pristine MgO(100), band of the antisymmetric C-H stretch of CH3 bonded to Si (4 modes per cell) at the reacting site after the step SiMe3(NMe2) → SiMe3* + NMe2*, 1.4 nm² surface cell
functional: r2SCAN+rVV10
remark: such values missed their lab check in r2SCAN+rVV10; the product may have lower forms
harmonic wave number of the lowest-energy mode in the band: 3087 cm⁻¹
harmonic wave number of the uppermost mode in the band: 3098 cm⁻¹

β-Si$_3$N$_4$(0001) surface terminated with 6.0 NH$_2$ and 6.0 NH per nm², band of the wag of BH2 bonded to B and N (the lower in wavenumber of 2 such; 2 modes per cell) at the reacting site after the step N-H* + B2H6 → N-B2H5* + H2, 1.5 nm² surface cell
functional: r2SCAN+rVV10
remark: such values missed their lab check in r2SCAN+rVV10; the product may have lower forms
harmonic wave number of the lowest-energy mode in the band: 971 cm⁻¹
harmonic wave number of the uppermost mode in the band: 1000 cm⁻¹

amorphous SiO2 with 4.1 OH per nm², band of the antisymmetric deformation of CH3 bonded to N (2 modes per cell) at the reacting site after the step (O)2Hf(NEtMe)2* + H2O → (O)2Hf(NEtMe)(OH)* + HNEtMe (earlier: Hf(NEtMe)4 binds at O-H and loses NEtMe as HNEtMe, then the grafted group loses NEtMe as HNEtMe to another O-H), 1.5 nm² cell
functional: r2SCAN+rVV10
remark: such values missed their lab check in r2SCAN+rVV10; one small patch, and a learned potential made the glass; the product may have lower forms
harmonic wave number of the lowest-energy mode in the band: 1464 cm⁻¹
harmonic wave number of the uppermost mode in the band: 1498 cm⁻¹

uncovered (111) face of iridium, band of the antisymmetric deformation of CH3 bonded to Pt (mixed with the antisymmetric deformation of CH3 bonded to C; antisymmetric deformation of CH3 bonded to Ir; 5 modes per cell) at the reacting site after the step Pt(MeCp)Me3 → Pt(MeCp)Me2* + Me*, 1.0 nm² surface cell
functional: r2SCAN+rVV10
remark: such values missed their lab check in r2SCAN+rVV10; other bonds also changed, which the equation doesn't show; the product may have lower forms
harmonic wave number of the lowest-energy mode in the band: 1419 cm⁻¹
harmonic wave number of the uppermost mode in the band: 1450 cm⁻¹

hydroxylated α-Al2O3(0001), with 15.3 bridging OH per nm², band of the antisymmetric Al-C stretch of CH3 bonded to Al (mixed with the rock of CH3 bonded to Al; the higher in wavenumber of 2 such; 2 modes per cell) at the reacting site after the step O-SiMe3* + Al2Me6 → O-Al2Me5* + SiMe4 (earlier: SiMe3(NMe2) binds at O-H and loses NMe2 as HNMe2), 1.4 nm² cell
functional: r2SCAN+rVV10
remark: such values missed their lab check in r2SCAN+rVV10; the product may have lower forms
harmonic wave number of the lowest-energy mode in the band: 632 cm⁻¹
harmonic wave number of the uppermost mode in the band: 650 cm⁻¹

AlN(10-10), with one NH2 on each top Al and one H on each top N, band of the rock of NH2 bonded to Al (the lower in wavenumber of 2 such; 2 modes per cell) at the reacting site after the step N-H* + HfCl4 → N-HfCl3* + HCl, 0.9 nm² cell
functional: r2SCAN+rVV10
remark: noisy force constants; the product may have lower forms; less sure, as it couples to atoms that were held
harmonic wave number of the lowest-energy mode in the band: 681 cm⁻¹
harmonic wave number of the uppermost mode in the band: 692 cm⁻¹

hydroxyl-terminated hexagonal La$_2$O$_3$(0001) with a surface OH density of 10.0 nm⁻², band of the antisymmetric La-O stretch of OH bonded to three La (mixed with the bend of OH bonded to three La; 4 modes per cell), 1.2 nm² surface cell
functional: r2SCAN+rVV10
remark: such values missed their lab check in r2SCAN+rVV10; one of several forms of this termination; less sure, as it couples to atoms that were held
harmonic wave number of the lowest-energy mode in the band: 360 cm⁻¹
harmonic wave number of the uppermost mode in the band: 397 cm⁻¹
harmonic frequency (E ⊥ surface): 366 cm⁻¹
harmonic wavenumber for an electric field parallel to the surface: 386 cm⁻¹

Si(100)-(2×1) with the dangling bond of each dimer atom saturated by H, band of the antisymmetric C-H stretch of CH3 bonded to C (the higher in wavenumber of 2 such; 4 modes per cell) at the reacting site after the step Si-H* + Ir(acac)3 → Si-Ir(acac)2* + Hacac, 1.2 nm² surface cell
functional: r2SCAN+rVV10
remark: the product may have lower forms
harmonic wave number of the lowest-energy mode in the band: 3130 cm⁻¹
harmonic wave number of the uppermost mode in the band: 3159 cm⁻¹

a-InGaZnO$_4$ (6.9 OH/nm²), band of the Al-O stretch of OH bonded to Al and In (2 modes per cell) at the reacting site before the step O-H* + O-AlMe2* → (O)2AlMe* + CH4 (earlier: AlMe3 monomer binds at O-H and loses Me as CH4), 1.2 nm² surface cell
functional: r2SCAN+rVV10
remark: such values missed their lab check in r2SCAN+rVV10; one small patch, and a learned potential made the glass; noisy force constants
harmonic wave number of the lowest-energy mode in the band: 516 cm⁻¹
harmonic wave number of the uppermost mode in the band: 546 cm⁻¹
harmonic frequency (E ⊥ surface): 543 cm⁻¹
harmonic wavenumber for an electric field parallel to the surface: 521 cm⁻¹

(001) facet of monoclinic ZrO$_2$ hydroxylated to 7.5 bridging OH sites per nm², band of the bend of OH bonded to two Zr (the higher in wavenumber of 2 such; 3 modes per cell) at the reacting site after the step O-H* + SiMe3(NMe2) → O-SiMe3* + HNMe2, 1.1 nm² surface cell
functional: r2SCAN+rVV10
remark: such values missed their lab check in r2SCAN+rVV10; the product may have lower forms
harmonic wave number of the lowest-energy mode in the band: 1067 cm⁻¹
harmonic wave number of the uppermost mode in the band: 1113 cm⁻¹

dimerized Ge(100)-(2×1) slab with one Ge–SH and one Ge–H bond per dimer (all Ge–SH on the same side of the row), band of the bend of GeH bonded to three Ge (8 modes per cell) at the reacting site after the step S-H* + HfCl4 → S-HfCl3* + HCl, 1.3 nm² surface cell
functional: r2SCAN+rVV10
remark: the product may have lower forms
harmonic wave number of the lowest-energy mode in the band: 528 cm⁻¹
harmonic wave number of the uppermost mode in the band: 584 cm⁻¹

HfO$_2$(-111) (monoclinic, hydroxylated, terminal OH 2.3/nm², bridging OH 2.3/nm²), band of the bend of OH bonded to two Hf (the higher in wavenumber of 2 such; 2 modes per cell) at the reacting site before the step O-H* + MoOCl4 → O-MoOCl3* + HCl, 1.3 nm² surface cell
functional: r2SCAN+rVV10
remark: such values missed their lab check in r2SCAN+rVV10; other bonds also changed, which the equation doesn't show
harmonic wave number of the lowest-energy mode in the band: 1081 cm⁻¹
harmonic wave number of the uppermost mode in the band: 1089 cm⁻¹